Calculated properties

| Formula | Space group | Case | Functional | Remark | Result | experimental value |
|---|---|---|---|---|---|---|
| magnesium ditantalate (MgTa2O6) | Pmn21, no. 31 | P_O defect (site 4 of 4), 1 in every 24 substituted | SevenNet-l3i5 (machine-learned potential) | - | substitution energy 6.50 eV | - |
| niobium diarsenide (NbAs2) | C2/m, no. 12 | (110)-oriented surface, 6.2 Å thick layer | PET-OMAD-S+D3(BJ) (machine-learned potential) | - | surface energy 2.06 J/m2 | - |
| Al2Ru6Nb3Ti | P-3m1, no. 164 | - | DFT-PBEsol | without LO-TO splitting | top optical phonon 318 cm-1 | - |
| CdGeSe2 | R3m | sheet, 1 layer | DFT (LDA) | doubtful | ionization energy 6.05 eV | - |
| AlGa2N2P | Cm, no. 8 | - | DFT-PBE | - | bulk modulus 120 GPa | - |
| RuNiSi4 | P4/mmm | Mn substituting for Ru, 1 in 4 | DFT-PBE | - | lattice constant a 3.874 Å; lattice constant c 5.625 Å; mean distance from the doped site to its 8 nearest neighbours 2.381 Å; change in volume per atom -1.246 % | - |
| CoFe4 | I4/mmm, no. 139 | (001)-oriented surface, 21.4 Å thick layer | AM05 | - | net moment 2.44 μB/atom | - |
| zinc-blende SiGe | F-43m | C substituting for Si, 1 in 16 | DFT-r2SCAN | - | lattice constant a 5.485 Å; mean distance from the doped site to its 4 nearest neighbours 2.086 Å; change in volume per atom -3.168 % | - |
| GeSSe | P3m1, no. 156 | - | RPBE+D3 | - | bulk modulus 36 GPa | - |
| α-quartz germanium(IV) oxide | - | - | WC | - | theoretical widest gap near the Fermi level 3.436 eV; theoretical gap between filled and empty levels 3.436 eV | band gap 6.6 eV (hexagonal, quartz type) |
| WSSe | P-6m2, no. 187 | neutral W_S defect, 24-atom supercell, referenced to the pure elements | DFT (LDA) | doubtful: it includes the strain energy of another functional's geometry | defect formation energy 6.76 eV | - |
| Ga4TeSSe2 | P3m1, no. 156 | I_S defect, 1 in every 4 substituted | DFT (LDA) | doubtful | net spin moment of the cell 0.001 μB; largest spin moment on one atom 0.000 μB | - |
| gamma-TiCu | P4/nmm | (001) surface, 11.7 Å film | DFT (LDA) | - | density of states at the Fermi level 1.249 states/eV per atom | - |
| NbTa2HfC4 | C2/m, no. 12 | - | PET-OMat-S (machine-learned potential) | - | energy of formation -0.73 eV/atom | - |
| wurtzite GaAs | P63mc | (11-20) surface, 4.1 Å film | DFT-r2SCAN | - | electron affinity 3.68 eV | GaAs (F-43m): electron affinity 4.07 eV (p-type) |
| SnHfSr2O6 | I4/m, no. 87 | (100)-oriented surface, 11.4 Å thick layer | DFT-PBEsol | - | surface energy 1.29 J/m2 | - |
| ZrHf2SiO8 | I-4, no. 82 | - | DFT-PBEsol | - | energy of mixing from HfSiO4 and HfZrO4 in the I41/a structure -0.096 meV/atom | - |
| Li2ZrN2 | P-3m1 | (10-11) surface, 5.0 Å film | HSE06@PBE | - | electron affinity 1.12 eV | - |
| GaInHgSe4 | C2, no. 5 | - | DFT-r2SCAN | - | mean electron mass 0.13 m_e | - |
| Mg2AuCd | Fm-3m | (110) surface, 7.1 Å film | DFT-PBEsol | - | work function 4.09 eV | - |
| ordered Ga0.5Al0.5P | P3m1, no. 156 | (11-20)-oriented surface, 11.5 Å thick layer | DFT-PBEsol | - | ionization energy 5.58 eV | - |
| AlTi3O6 | R3, no. 146 | - | SevenNet-0 (machine-learned potential) | - | volume 10.2 Å³/atom | - |
| ordered Sc0.875Al0.125N | Cmmm, no. 65 | neutral V_Sc defect (site 2 of 3), 32-atom supercell, referenced to the pure elements | DFT-PBE | doubtful: it includes the strain energy of another functional's geometry | defect formation energy 8.94 eV | - |
| α-tin(II) oxide | P4/nmm, no. 129 | 2D form, layer number N = 1 | DFT (LDA) | - | cleavage energy 0.57 J/m2 | - |
| fcc gold | - | (111)-oriented surface, 7.2 Å thick layer | LDA (VWN) | - | density of states within about 0.2 eV of the Fermi level 0.332 states/eV per atom | - |
| Zr2GeSiO8 | I-4, no. 82 | neutral Si_Zr defect (site 1 of 2), 24-atom supercell, referenced to the pure elements | DFT-PBEsol | doubtful: it includes the strain energy of another functional's geometry | defect formation energy 6.48 eV | - |
| MnLi2O2F | Cc, no. 9 | (010)-oriented surface, 13.1 Å thick layer | LDA+U | doubtful: it includes the strain energy of another functional's geometry | surface energy 1.70 J/m2 | - |
| ordered Ge0.5Si2.5N4 | Pm, no. 6 | C_N defect (site 8 of 8), 1 in every 24 substituted | RPBE+D3 | - | net spin moment of the cell 1 μB; largest spin moment on one atom 0.357 μB | - |
| C14 Os2Y | - | Hf_Y defect, Hf doping level: 25% | DFT-r2SCAN | - | lattice constant a 5.241 Å; lattice constant c 8.837 Å; mean distance from the doped site to its 16 nearest neighbours 3.125 Å; change in volume per atom -2.026 % | - |
| rutile tin(IV) oxide | P42/mnm, no. 136 | - | DFT-PBE | - | lattice constant a 4.829 Å; lattice constant c 3.239 Å | a = 4.74, c = 3.19 Å (rutile) |
| 1H-AlCaSi | - | Ge_Si defect, 1 in every 8 substituted | DFT-r2SCAN | - | density of states within about 0.4 eV of the Fermi level 0.324 states/eV per atom | - |
| L21 Ru2AlTi | - | Ag_Ru defect, 1 in every 16 substituted | MACE-MPA-0 (machine-learned potential) | - | substitution energy 1.03 eV | - |